Computed values

- amorphous gallium-zinc oxide (1:2 Ga:Zn), Zn atom (bonded to 3 O; to 4 O without the defect; 1.84 Å from the defect) at an O vacancy (charge 0; the missing O was bonded to 1 Ga and 3 Zn; nearest metals Zn at 1.4 Å, Zn at 1.8 Å, Zn at 1.8 Å, Ga at 3.2 Å and Zn at 3.2 Å): HSE06 on r2SCAN geometries (remark: such values missed their lab check; a learned potential made the glass; includes a lasting rearrangement of the glass) nuclear quadrupole coupling constant C_Q of ⁶⁷Zn -16.0 MHz
- reaction AlH(CH3)2* → AlH(CH3)* + CH3* on Al-terminated γ-TiAl(110) precovered with 7.3 I per nm², slab area 1.37 × 10⁻¹⁴ cm² per cell: rev-vdW-DF2 (remark: this method missed its lab check on clean surfaces' barriers; the surface itself rearranges; an adsorbed state may be short-lived; the layer rearranges into a lower form than its reference; the layer has a lower arrangement that the search missed; the barrier may be too high, as the path starts above the reactants' lowest state; counts from the reactant's rearranged layer; the top may be too high, as its layer is in a higher form than the reactant's; the search may have missed a lower arrangement of the layer; may include a further rebuilding of the surface; no saddle was found on the path) highest energy on the proposed pathway, referenced to products adsorbed on separate slabs 1.11 eV
- amorphous In-Ga oxide (In:Ga = 2:1), O atom (bonded to 3 In and 1 Ga; 3.54 Å from the defect) at interstitial H (charge -1; as H on metal; nearest metals In at 1.9 Å, In at 1.9 Å, Ga at 2.6 Å, In at 3.2 Å and Ga at 3.3 Å): HSE06 on r2SCAN geometries (remark: such values missed their lab check; a learned potential made the glass; usually not the lowest form at this charge; includes a lasting rearrangement of the glass) nuclear quadrupole coupling constant C_Q of ¹⁷O -2.71 MHz
- amorphous phase of In-Ga-Zn-O with 1:3:6 cation stoichiometry, O atom (bonded to 2 Ga and 2 Zn; to 1 Ga and 2 Zn without the defect; 3.62 Å from the defect) at an O vacancy (charge +2; the missing O was bonded to 1 Ga and 3 Zn; nearest metals Zn at 2.0 Å, Zn at 2.1 Å, Zn at 2.1 Å, Ga at 2.5 Å and Zn at 3.2 Å): HSE06 on r2SCAN geometries (remark: such values missed their lab check; a learned potential made the glass) nuclear quadrupole coupling constant C_Q of ¹⁷O -1.98 MHz
- zinc blende ZnO with Ga on 4.17% of the cation sites and compensating vacancies on 2.08% of the cation sites, stress-free, one quasi-random Zn45Ga2O48 cell: r2SCAN unit-cell dimension a 4.551 Å
- polar orthorhombic (Pca21) Hf$_{0.5}$Zr$_{0.5}$O$_2$ with Si on 3.12% of the cation sites and Ce on 3.12% of the cation sites, no applied stress, one SQS realization with cell contents Hf$_{15}$Zr$_{15}$SiCeO$_{64}$: r2SCAN average clamped static dielectric constant 24.4, ε$_{11}$^S (static, a = long axis) 21.2, ε$_b$ at fixed strain (static) 25.8, static relative permittivity ε$_r$ along the polar c-axis at constant strain 26.2
- Mg diffusion along the Σ5 (210)[001] symmetric tilt grain boundary in fcc Rh: r2SCAN (remark: this method missed its lab check) relative energy of substitutional Mg, referenced to the most stable Mg state there 0.00 eV, energy of the Mg_Rh–V_Rh pair relative to the most stable Mg state there 0.58 eV, relative stability of the Mg interstitial/interstitialcy (energy above the lowest-energy Mg state there) 1.11 eV
- amorphous InGaZnO$_4$ surface model (OH coverage = 6.9 nm⁻²), band of the bend of OH bonded to Ga and Ti (the higher in wavenumber of 2 such; one mode per cell) at the reacting site after the step O-H* + TiCl4 → O-TiCl3* + HCl, computational cell 1.2 nm² in area: PBEsol (remark: not checked against measurements; one small patch, and a learned potential made the glass; the product may have lower forms) per-cell infrared absorption intensity for light polarized normal to the surface 80 km/mol
- amorphous In-Ga-Zn oxide (In:Ga:Zn = 2:1:3), O atom (bonded to 2 Ga and 1 Zn at 1.88 to 1.96 Å), defect-free, quenched sample 3: r2SCAN (remark: such values missed their lab check; a learned potential made the glass) nuclear quadrupole coupling constant C_Q of ¹⁷O 5.02 MHz, quadrupole asymmetry parameter η 0.32
- As monovacancy near the interface of Al$_2$O$_3$-capped, In-terminated InAs(001), d = 5.1 Å from interface 1 on the InAs side, upper InAs (001) face with cation termination contacting Al$_2$O$_3$, 4×In coordination: HSE06 (remark: one site in one model; one charge is only metastable; this method missed its lab check; includes rebonding) position of the vertical -1 → -2 level above the top of the valence band of InAs 1.24 eV, E$_{relax}$ after vertical transition (-1 → -2) 0.13 eV, position of the vertical -2 → -1 level above the top of the valence band of InAs 0.98 eV, E$_{relax}$ after vertical transition (-2 → -1) 0.14 eV, configuration-coordinate difference ΔQ between the -1 and -2 charge states 4.2 amu^½ Å
- amorphous phase of In-Ga-Zn-O with 5:1:3 cation stoichiometry, O atom (bonded to 2 In and 1 Ga; 2.75 Å from the defect) at an O vacancy holding one H (charge +1; as H on metal; the missing O was bonded to 1 In, 1 Ga and 1 Zn; nearest metals Ga at 1.7 Å, Zn at 1.8 Å, In at 2.3 Å, Zn at 3.4 Å and In at 3.5 Å): LAK on r2SCAN geometries (remark: such values missed their lab check; a learned potential made the glass) nuclear quadrupole coupling constant C_Q of ¹⁷O 4.92 MHz
- substitutional W at the Cu site of the coincident-site heterointerface between Al-terminated θ-phase CuAl$_2$(001) and a two-layer graphene stack, interfacial area of 1.08 nm² per solute, 3:20 surface-cell matching, rotated 15°, strains of 3.5% and -0.4% applied to the graphene: r2SCAN+rVV10 (remark: not checked against measurements; an idealized interface, with no sites tried inside the graphene) min E$_{seg}$ vs. substitutional solute in bulk CuAl$_2$ (E$_{seg}$ < 0: segregation favored) -0.09 eV
- HfCp(NMe2)3 adsorbed on bare Cu(100), coverage 0.99 per nm², intact: r2SCAN+rVV10 (remark: this method missed its lab check) adsorption energy (negative if bound) -1.67 eV
- amorphous phase of In-Ga-Zn-O with 1:3:2 cation stoichiometry, In atom (bonded to 6 O; 2.87 Å from the defect) at interstitial H (charge -1; as a hydroxyl; nearest metals Ga at 2.5 Å, Zn at 2.5 Å, Zn at 2.6 Å, Ga at 2.7 Å and In at 2.9 Å): r2SCAN (remark: such values missed their lab check, which had only other elements; a learned potential made the glass; metals trap two of the electrons, and in HSE06 such forms are almost never as stable as charge +1; includes a lasting rearrangement of the glass) ¹¹⁵In nuclear quadrupole coupling constant (C_Q) 231 MHz, quadrupole asymmetry parameter η 0.23
- gas-phase protolysis Pt(MeCp)(CH3)2I + HI → Pt(MeCp)(CH3)I2 + CH4: ωB97M-V//ωB97X-D3(BJ) κ$_{Eck}$ at 100 °C for the highest-lying TS 2.1, κ$_{Eck}$ at 200 °C for the highest-lying TS 1.6, κ$_{Eck}$ at 300 °C for the highest-lying TS 1.3, κ$_{Eck}$ at 400 °C for the highest-lying TS 1.2
- clean rutile SnO$_2$(110) slab, ordered monolayer of the alcohol C8H18O (R-OH → RO* + H*, R = octyl, H* on a surface anion): r2SCAN+rVV10 on rev-vdW-DF2 geometries (remark: not checked against measurements; sensitive to the slab's thickness; a small difference, which magnifies errors) ΔE$_{rxn}$ per additional molecule for a coverage change from 2.33 to 3.11 nm⁻² (exothermic if negative) -2.0 eV
- amorphous phase of In-Ga-Zn-O with 3:2:1 cation stoichiometry, O atom (neighbours Ga at 1.88 Å (which has 4 O), Zn at 1.97 Å (4 O), In at 2.05 Å (5 O); 2.72 Å from the defect) at an O vacancy (charge 0; the missing O was bonded to 1 In and 2 Ga; nearest metals Ga at 1.5 Å, In at 1.9 Å, Ga at 2.2 Å, Ga at 3.4 Å and Ga at 3.5 Å), broadened by 1 eV, energy scale aligned to the experimental peak of ZnO: r2SCAN with half a core hole (remark: not checked against measurements; a learned potential made the glass) oxygen K-edge photoabsorption cross section at peak 1 of 3 1.26 Mb, O K-edge absorption cross section at the 2nd of 3 peaks 0.83 Mb, absolute height of the 3rd of 3 oxygen K-edge absorption peaks 0.57 Mb
- adsorbate-free β-Si$_3$N$_4$(10$\bar{1}$0), surface N atom (bonded to H and 2 Si; level with the adsorbate-free surface's top heavy atom) beside reacted HCl (split into Cl (on Si) and H (on N)), adsorption density 0.76 nm⁻²: PBEsol ΔSCF on r2SCAN+rVV10 geometries (remark: its lab check passed, but had no case like this; other products may be lower) binding energy E$_b$ of the nitrogen 1s level with respect to the vacuum level of the surface without adsorbates (calibrated to one measured line) 403.49 eV, N 1s binding energy shift relative to the substrate peak -0.17 eV
- amorphous gallium-zinc oxide (1:5 Ga:Zn), Zn atom (bonded to 4 O; 3.24 Å from the defect) at an O vacancy (charge +2; the missing O was bonded to 2 Ga and 1 Zn; nearest metals Zn at 2.3 Å, Ga at 2.9 Å, Ga at 2.9 Å, Zn at 3.0 Å and Zn at 3.2 Å): HSE06 on r2SCAN geometries (remark: such values missed their lab check; a learned potential made the glass; includes a lasting rearrangement of the glass; the sign means little, as η is near 1) nuclear quadrupole coupling constant C_Q of ⁶⁷Zn -32.7 MHz
- hydroxyl-covered monoclinic HfO$_2$(001) with a bridging OH density of 7.6 × 10¹⁴ cm⁻², C atom (in C11H24N3Zr; bonded to H, 2 C and Zr) of reacted ZrCp(NMe2)3 (turned into C11H24N3Zr (with H from the slab, on Hf and O)), adsorption density 0.95 nm⁻²: r2SCAN on r2SCAN+rVV10 geometries (remark: other products may be lower) ground-state q$_{Bader}$(C) -0.33 e, q$_{Bader}$(C) with the core hole (hole charge included) -1.30 e, increase in the adsorbate's Bader electron population with the core hole (an overestimate of the charge transfer) 0.15
- the reaction MoH2(cyclo[CCHCHCHCH])(Cp)* → MoH2(Cp)* + cyclo[CCHCHCHCH]* on Mo(111): harmonic transition-state theory on optB88-vdW//rev-vdW-DF2 (remark: the same calculation in rev-vdW-DF2 missed its lab check on barriers; an adsorbate's ring lies on the surface, and has nearly left its metal) log10 k$_{fwd}$ (s⁻¹) at 200 °C 7.7, log10 k$_{fwd}$ (s⁻¹) at 300 °C 8.6, log10 k$_{fwd}$ (s⁻¹) at 400 °C 9.3
- α-cristobalite SiO$_2$(101) surface with 4.9 single silanol groups per nm², band of the symmetric C-H stretch of CH3 bonded to Si (3 modes per cell) at the reacting site before the step O-SiMe3* + ZrCl4 → O-ZrCl3* + SiMe3Cl (earlier: SiMe3(NMe2) binds at O-H and loses NMe2 as HNMe2), computational cell 1.6 nm² in area: PBEsol ⟨d⟩ of the stretching bonds 1.104 Å
- amorphous gallium-zinc oxide (1:1 Ga:Zn), Zn atom (bonded to 4 O; 3.97 Å from the defect) at an O vacancy holding two H (charge +2; as one H on metal and a hydroxyl; the missing O was bonded to 2 Ga and 1 Zn; nearest metals Zn at 1.7 Å, Ga at 1.8 Å, Ga at 3.0 Å, Ga at 3.1 Å and Ga at 3.6 Å): LAK on r2SCAN geometries (remark: such values missed their lab check; a learned potential made the glass; includes a lasting rearrangement of the glass) nuclear quadrupole coupling constant C_Q of ⁶⁷Zn 15.7 MHz
- SiO$_2$/Si$_{0.5}$Ge$_{0.5}$(001) interface with the Si$_{0.5}$Ge$_{0.5}$ strained to Si, Si dangling bond (backed by two Si and one Ge, a model of the Pb1 centre) with added F near the interface, z = 1.0 Å into Si$_{0.5}$Ge$_{0.5}$, with z = 0 at interface 1: HSE06 (remark: one site in one model; the site was built around H, so may be tight; a lower structure may be missing; not checked against measurements) F binding energy, E$_F$ at the valence band top of Si$_{0.5}$Ge$_{0.5}$, reference interstitial F 8.4 Å into Si$_{0.5}$Ge$_{0.5}$, positive when bound 2.49 eV, ΔE$_b$ (positive if bound) with respect to F_i 8.4 Å deep in the Si$_{0.5}$Ge$_{0.5}$, E$_F$ at midgap(Si$_{0.5}$Ge$_{0.5}$) 2.84 eV, fluorine binding energy (> 0 if bound) relative to the interstitial 8.4 Å within Si$_{0.5}$Ge$_{0.5}$, E$_F$ at the CBM of Si$_{0.5}$Ge$_{0.5}$ 2.24 eV
- zinc-blende GaAs (F-43m), Ir on Ga's site, charge +1, spin 1/2, about C3v symmetry, nucleus: Ir with 4 As at 2.38 to 2.40 Å, part of the defect and with the most spin: HSE06 (remark: transition-metal guests' couplings missed their lab check; sensitive to the k-mesh; the orbital term is left out, and may be large; the isotropic part lacks core polarization; in a test radical the isotropic part was over 25% off the all-electron value) anisotropic ¹⁹³Ir hyperfine constant b (A∥ = a + 2b) 23.1 MHz
- rhombohedral AlLaO$_3$ (R$\bar{3}$c), Be substituting for La: DD-RSH-CAM (remark: r2SCAN misplaces the host's 4f levels; a charge may not be stable; the host's gap may be too wide; this method missed its lab check) trap level E$_t$ − E$_v$ (0/1-) 1.45 eV, trap depth E$_c$ − E$_t$ (0/1-) 4.97 eV
- single W impurity in carbon-doped silicon oxide (SiCOH) with 25% CH$_2$ bridging, +1 charge state, average over supercells: r2SCAN (remark: not checked against measurements; the glass is a bond-switching model; a lower path may be missing; an electronic state is unsure; a saddle is unconfirmed) energy barrier to migrate 10 Å from the most stable site 4.24 eV
- the reaction Cu(P(CH3)3)(Cp)* → Cu(P(CH3)3)* + (Cp)* on Al-terminated θ-CuAl2(001) precovered with 16.4 H per nm², 1.83 nm² cell: harmonic transition-state theory on r2SCAN+rVV10//rev-vdW-DF2 (remark: the same calculation in rev-vdW-DF2 missed its lab check on clean surfaces' barriers; the saddle has no imaginary mode on a rigid slab; the surface itself rearranges; may include a further rebuilding of the surface; any barrier to entering the layer is left out; may be too fast, as any rise to the separated fragments isn't counted) base-10 logarithm of the reaction probability per incident gas molecule at 300 °C, if not blocked by the layer 0.0
- single Ir_Si substitutional defect in the first atomic layer of tetragonal MoSi$_2$(110) with mixed Mo/Si termination: r2SCAN+rVV10 on rescaled rev-vdW-DF2 geometries (remark: the same calculation in rev-vdW-DF2 missed its lab check on pure metals) substitutional formation energy E$_{form}$ (Ir supplied by solid iridium, Si removed to solid silicon) -0.13 eV, seg. energy (ref. like site at depth 4.5 Å, negative favors this site) -3.25 eV
- amorphous phase of In-Ga-Zn-O with 1:4:1 cation stoichiometry, Ga atom (with a share of the trapped electrons; neighbours O at 1.79, 1.99 and 2.15 Å; nearest metal In at 2.63 Å; 1.9 Å from the defect) at an O vacancy holding one H (charge -1; as H on metal; the missing O was bonded to 1 In and 2 Ga; nearest metals In at 1.7 Å, Ga at 1.9 Å, Ga at 1.9 Å, Ga at 3.2 Å and Ga at 3.6 Å): HSE06 on r2SCAN geometries (remark: such values missed their lab check; a learned potential made the glass; metals trap two of the electrons, and in HSE06 such forms are almost never as stable as charge +1) nuclear quadrupole coupling constant C_Q of ⁷¹Ga -46.2 MHz, quadrupole asymmetry parameter η 0.42
- bixbyite O$_3$Y$_2$, Fe substituting for Y, charge +1, spin 2, on the Y site with 6 O at a mean 2.28 Å, about Ci symmetry, nucleus: O with 1 Fe at 1.94 Å and 3 Y at 2.37 to 2.43 Å, 1.94 Å from the atom with the most spin, mean of 2 alike: DD-PBE0 on HSE06 geometries ¹⁷O isotropic hyperfine coupling constant -4.33 MHz, ¹⁷O anisotropic HFCC A$_{aniso}$ (A∥ = A$_{iso}$ + 2A_aniso) 3.88 MHz, ¹⁷O C$_Q$ -5.80 MHz, spin density integrated over the atom's Voronoi cell -0.009 electrons
- amorphous indium-gallium oxide (1:2 In:Ga), O atom (bonded to 1 In and 2 Ga; 3.95 Å from the defect) at interstitial H (charge -1; as a hydroxyl; nearest metals In at 2.5 Å, In at 2.5 Å, In at 2.5 Å, Ga at 2.9 Å and Ga at 3.1 Å): LAK on r2SCAN geometries (remark: such values missed their lab check; a learned potential made the glass; metals trap two of the electrons, and in HSE06 such forms are almost never as stable as charge +1; includes a lasting rearrangement of the glass) nuclear quadrupole coupling constant C_Q of ¹⁷O 3.82 MHz